First-principles data

Compound; Symmetry; System; Theory; Result; expt.
ordered W0.5Mo1.5IrPt; Pmm2; -; GGA-PBEsol; calculated VBM–CBM gap 0.00 eV; -
AgTlI2; I4/mcm; (001) plane strained biaxially by +1%, remaining dimensions unchanged; HSE06@PBE; calculated VBM–CBM gap 1.86 eV; -
In2GaAl3As6; Cm; -; r2SCAN meta-GGA; calculated VBM–CBM gap 0.97 eV; -
ordered CdI1.5Cl0.5; R-3m; ε_biax = +0.8% in the (0001) plane; vdW-DF-cx; calculated min. direct gap 1.916 eV; -
ordered Ge0.5Si0.5O2; C2221; uniaxial strain ∥ [001]: +1%; GGA-PBEsol; "direction-averaged hole mass mh (harmonic mean) 2.569 m₀; energy relative to the unstrained structure 0.076 meV atom⁻¹; uniaxial tensile stress (negative in compression) 0.415 GPa"; -
HfSeTe; -; sheet; GGA-PBEsol; "unit cell dimension a 3.791 Å; mean nearest-neighbor separation 2.719 Å; thickness excluding van der Waals radii 3.343 Å; min. Te–1NN distance 2.874 Å; largest Te–ligand distance in the first coordination shell 2.874 Å"; -
AlCu; P63/mmc; -; GGA-PBE; "density 5.480 g/cm^3; mean nearest-neighbor separation 2.600 Å; unit cell dimension a 2.784 Å; lattice parameter c 8.176 Å; average distance from the Al site to its 12 nearest neighbors 2.692 Å"; AlCu (η, C2/m): density = 5.31 g/cm³
ordered W0.5Mo0.5; Ama2; ε_biax = +3.6% in the (010) plane; GGA-PBE; "density of states N(E) averaged over approximately EF ± 0.2 eV 0.536 states/eV per atom; energy relative to the unstrained structure 53.13 meV atom⁻¹; half-trace of the in-plane stress tensor (compression negative) 13.99 GPa"; -